Calculated properties

| compound | symmetry | case | method | remark | result | lab value |
|---|---|---|---|---|---|---|
| AlCoNi2 | R-3m | on the lattice of CoNi2Cu | DFT-PBEsol | - | DOS within ~0.2 eV of E_F 0.914 states/eV per atom; mean Fermi speed 3.055 10⁵ m/s; spin polarization near E_F -43.80 %; maximum local spin moment 1.598 μB | - |
| AsBrZn2 | I-42d | - | r2SCAN+rVV10 | - | orientationally averaged effective hole mass (harmonic average) 0.698 m_e | - |
| rutile O2Sn | P4_2/mnm | +1.5% biaxial strain in the (100) plane, other dimensions held | HISS | - | lowest Γ-point phonon frequency excluding acoustic modes (imaginary reported as negative) 157.7 cm⁻¹ | - |
| FrRuCl2F4 | P-1 | - | MS-PBEl | not the ground state | cell volume per atom 26.6 Å3/atom | - |
| O6Si2Ti | P-31m | - | MS1 | - | E_f -2.85 eV atom⁻¹ | - |
| Sr2IrCd | Cm | - | optB88-vdW | - | DOS within ~0.2 eV of E_F 0.716 states/eV per atom; mean Fermi speed 3.820 10⁵ m/s | - |
| Mg4PbSe5 | Imm2 | - | PET-OMat-S+D3(BJ) (machine-learned potential) | without LO-TO splitting | highest-frequency Γ mode without LO–TO splitting 311 cm⁻¹ | - |
| Bi3La3Lu2Sb3Y | Cm | - | PET-OMAD-S (machine-learned potential) | - | E_f -0.93 eV atom⁻¹ | - |
| GaMg5Sn | P4/mmm | - | DFT-PBEsol | without LO-TO splitting | highest-frequency Γ mode without LO–TO splitting 268 cm⁻¹ | - |
| CdSe3TeZn3 | P3m1 | -0.75% uniaxial strain along [11-20] | DFT-PBEsol | - | lowest Γ-point phonon frequency excluding acoustic modes (imaginary reported as negative) 26.42 cm⁻¹ | - |
| InSb-I | - | -1.2% uniaxial strain along [001] | WC | - | calculated VBM–CBM gap 0.00 eV | unstrained InSb (cubic, F-43m): band gap = 0.18 eV (300 K) |
| Ag2InZn | Cmmm | - | DFT-PBEsol | - | lowest Γ-point phonon frequency excluding acoustic modes (imaginary reported as negative) 24.49 cm⁻¹ | - |
| Hg3MgS4 | P-43m | - | DFT-HSE06 | - | lowest Γ-point phonon frequency excluding acoustic modes (imaginary reported as negative) 26.80 cm⁻¹ | - |
| Hg5MgSe4Te2 | P31m | - | DFT-r2SCAN | - | cell volume per atom 30.9 Å3/atom | - |
| ReRh3 | P63/mmc | - | DFT-HSE06 | - | DOS within ~0.2 eV of E_F 0.809 states/eV per atom | - |
| Cu2HgSSe3Si | Cm | - | PET-OMAD-S (machine-learned potential) | - | cell volume per atom 21.1 Å3/atom | - |